GFN1-xTB (tight binding) gives orthorhombic GeSi2 (space group Imma) a hole effective mass mh* harmonically averaged over directions of 0.213 m_0. GGA-PBEsol gives monoclinic LaLuNbO8Ta (space group P2) a hole effective mass mh* harmonically averaged over directions of 1.906 m_0. GGA-PBEsol gives monoclinic Mg4O6SnZn (space group P2/m) (at 6 GPa) a hole effective mass mh* harmonically averaged over directions of 1.510 m_0. GGA-PBE predicts that tetragonal ordered PbZr0.5Ti0.5O3 (space group P4/mmm) has a hole effective mass mh* harmonically averaged over directions of 0.426 m_0. GGA-PBEsol gives monoclinic GeO8Sc4 (space group C2/m) (remark: doubtful) a hole effective mass mh* harmonically averaged over directions of 6.364 m_0. LDA gives tetragonal AlBa2NbO6 (space group P4/mmm) a hole effective mass mh* harmonically averaged over directions of 1.411 m_0. GGA-PBE gives monoclinic AlN5Y4 (space group C2/m) a hole effective mass mh* harmonically averaged over directions of 0.412 m_0. RPBE predicts that monoclinic AlNbO4 (-0.5% uniaxial strain along [100]) (remark: doubtful) has a hole effective mass mh* harmonically averaged over directions of 3.193 m_0. LDA gives thortveitite-type Mg2As2O7 (space group C2/m) (remark: doubtful) a hole effective mass mh* harmonically averaged over directions of 1.329 m_0. GGA-PBE predicts that monoclinic AlAs6Ga5 (space group Cm) (+0.5% biaxial strain in the (001) plane) (remark: doubtful: the gap is so narrow that the bands may be inverted) has a hole effective mass mh* harmonically averaged over directions of 0.064 m_0. r²SCAN gives Zn4S3Te (space group Cm) (-3% biaxial strain in the (001) plane) (remark: doubtful) a hole effective mass mh* harmonically averaged over directions of 0.370 m_0. GFN1-xTB (tight binding) gives rhombohedral Ge3Si11 (space group R3m) a hole effective mass mh* harmonically averaged over directions of 0.235 m_0, a G_Hill of 43.85 GPa, a VRH-averaged elastic modulus E of 111.5 GPa, an elastic constant C11 of 146.5 GPa and an elastic constant C12 of 52.67 GPa. GGA-PBEsol predicts that trigonal ordered Ga0.5Al0.5N (space group P3m1) has a hole effective mass mh* harmonically averaged over directions of 0.621 m_0. rev-vdW-DF2 gives tetragonal H2O (space group P42nm) (remark: doubtful) a hole effective mass mh* harmonically averaged over directions of 2.351 m_0. GGA-PBEsol gives monoclinic ordered Zn0.5Cd0.5In2Se4 (space group C2) (remark: doubtful) a hole effective mass mh* harmonically averaged over directions of 0.247 m_0. GLLB-SC gives GaAl2N3 (space group P63mc) (+5.4% shear strain between [1-100] and [0001]) a hole effective mass mh* harmonically averaged over directions of 0.768 m_0. GGA-PBEsol predicts that monoclinic GeHfO8Si2 (space group Pm) has a hole effective mass mh* harmonically averaged over directions of 1.617 m_0, a G_Hill of 147.7 GPa and a VRH-averaged elastic modulus E of 371.1 GPa. r²SCAN predicts that tetragonal F4GaK (space group I-4m2) has a hole effective mass mh* harmonically averaged over directions of 3.794 m_0. mBJ predicts that rock-salt HRb has a hole effective mass mh* harmonically averaged over directions of 1.553 m_0. GGA-PBEsol predicts that monoclinic CNa2O3 (remark: doubtful) has a hole effective mass mh* harmonically averaged over directions of 2.952 m_0. LDA (VWN) gives lonsdaleite (C) (space group P63/mmc) (at 4 GPa) a hole effective mass mh* harmonically averaged over directions of 0.462 m_0. Experimentally, C (diamond, Fd-3m) at ambient pressure has a hole mass of 1.1 m_e (300 K). GGA-PBE gives HgZn4Se4Te (space group Imm2) (+1.2% biaxial strain in the (001) plane) a hole effective mass mh* harmonically averaged over directions of 0.124 m_0, a strain energy of 1.294 meV per atom and an average in-plane stress (tensile positive) of 0.719 GPa. rev-vdW-DF2 gives hexagonal InGaO3 (space group P63/mmc) (-2% biaxial strain in the (0001) plane) a hole effective mass mh* harmonically averaged over directions of 1.749 m_0. r²SCAN gives rhombohedral C2CuLaO6 (space group R-3) (remark: doubtful) a hole effective mass mh* harmonically averaged over directions of 4.667 m_0. GGA-PBE gives hexagonal GeHfO4 (space group P-6m2) (remark: doubtful) a hole effective mass mh* harmonically averaged over directions of 2.909 m_0. GGA-PBEsol gives trigonal ordered Cd0.5Zn0.5S (space group P3m1) a hole effective mass mh* harmonically averaged over directions of 0.383 m_0, a G_Hill of 23.18 GPa, a VRH-averaged elastic modulus E of 62.38 GPa, an elastic constant C11 of 95.45 GPa and an elastic constant C12 of 52.04 GPa. GGA-PBEsol gives CdZnGa4O8 (space group F-43m) (remark: doubtful) a hole effective mass mh* harmonically averaged over directions of 1.909 m_0. GGA-PBEsol predicts that TlAu3S2 (space group C2/m) has a hole effective mass mh* harmonically averaged over directions of 0.967 m_0. vdW-DF2 predicts that orthorhombic ordered BiOCl0.75Br0.25 (space group Amm2) (remark: doubtful) has a hole effective mass mh* harmonically averaged over directions of 1.757 m_0. GGA-PBE predicts that tetragonal Cu2HgS4Si (space group I-4) has a hole effective mass mh* harmonically averaged over directions of 0.334 m_0. GGA-PBEsol gives monoclinic ordered GaP0.4As0.2Sb0.4 (space group Cm) (-1.5% uniaxial strain along [001]) a hole effective mass mh* harmonically averaged over directions of 0.088 m_0, a strain energy of 2.228 meV per atom and an applied uniaxial stress (σ > 0 for tension) of -1.891 GPa. GGA-PBE gives LuTaO4 (space group P-4m2) a hole effective mass mh* harmonically averaged over directions of 1.468 m_0.